First-principles data

orthorhombic Sr2SiS3F2 (Pnma, no. 62) by r²SCAN → mean atomic volume 19.7 Å^3/atom